Computed values

* Sn4SrSe4S (Immm): PET-OMat-S (machine-learned potential) lowest optical phonon frequency at Γ (imaginary shown as negative) -47.21 cm-1
* Ti4MoCo (Cmmm): EAM (force field) lowest optical phonon frequency at Γ (imaginary shown as negative) 68.12 cm-1
* Cr2V5Ti (I4/mmm): PBEsol lowest optical phonon frequency at Γ (imaginary shown as negative) 166.5 cm-1
* β-InSe (P6_3/mmc), +2% uniaxial strain parallel to [0001]: rVV10 lowest optical phonon frequency at Γ (imaginary shown as negative) 13.82 cm-1
* Al5AuMoNb (Pmm2): PET-OMAD-S (machine-learned potential) lowest optical phonon frequency at Γ (imaginary shown as negative) 86.15 cm-1
* Cu3LuP2 (P-3m1): PET-OMat-S (machine-learned potential) lowest optical phonon frequency at Γ (imaginary shown as negative) 83.67 cm-1
* YSc2Ge4 (Immm): PBEsol lowest optical phonon frequency at Γ (imaginary shown as negative) 50.39 cm-1
* Y8C2BiAs3 (Amm2): PBEsol lowest optical phonon frequency at Γ (imaginary shown as negative) -54.96 cm-1
* COTe (R3m): PET-OMat-S+D3(BJ) (machine-learned potential) lowest optical phonon frequency at Γ (imaginary shown as negative) 103.4 cm-1
* rhombohedral S: LDA lowest optical phonon frequency at Γ (imaginary shown as negative) 121.4 cm-1
* C18H10F3NO6S4 (P-1): rVV10 lowest optical phonon frequency at Γ (imaginary shown as negative) 22.23 cm-1
* Hf6NiPt (Pm-3): PET-OMat-S (machine-learned potential) lowest optical phonon frequency at Γ (imaginary shown as negative) 55.26 cm-1
* InRbAs (C2/m): PBEsol lowest optical phonon frequency at Γ (imaginary shown as negative) 58.43 cm-1
* NiMoV3Ti3 (R-3): PBEsol lowest optical phonon frequency at Γ (imaginary shown as negative) 108.0 cm-1
* Ru2Ge (P6_3/mmc): PET-OMat-S (machine-learned potential) lowest optical phonon frequency at Γ (imaginary shown as negative) -104.9 cm-1
* InGeSb (R3m): PBEsol lowest optical phonon frequency at Γ (imaginary shown as negative) 62.70 cm-1
* RuP4 (C222_1): PBEsol lowest optical phonon frequency at Γ (imaginary shown as negative) 145.9 cm-1, mean electronic dielectric constant ε_∞ 18.73, mean long-wavelength refractive index 4.328
* BaRh3Ni2 (P6/mmm): PET-OMat-S (machine-learned potential) lowest optical phonon frequency at Γ (imaginary shown as negative) 85.64 cm-1
* Zn4RbAs3 (P4/mmm), +1% (001) biaxial strain, out-of-plane dimension fixed: MACE-MPA-0 (machine-learned potential) lowest optical phonon frequency at Γ (imaginary shown as negative) 37.30 cm-1
* Pd12Re (Im-3): GFN1-xTB (tight binding) lowest optical phonon frequency at Γ (imaginary shown as negative) 70.38 cm-1
* SnGeC4 (P3m1): PET-OMAD-S (machine-learned potential) lowest optical phonon frequency at Γ (imaginary shown as negative) -43.27 cm-1
* ZnCdPb2Se4 (Pmmm): MACE-MPA-0 (machine-learned potential) lowest optical phonon frequency at Γ (imaginary shown as negative) -96.22 cm-1
* GaIn3As2Sb2 (Pmm2): PET-OMat-S (machine-learned potential) lowest optical phonon frequency at Γ (imaginary shown as negative) 37.96 cm-1
* V5Ti (Cmmm): r2SCAN lowest optical phonon frequency at Γ (imaginary shown as negative) 95.46 cm-1